First-principles data

N2Nb3 in P6322 by r2SCAN+rVV10 => total magnetic moment per atom 0.00 μ_B/atom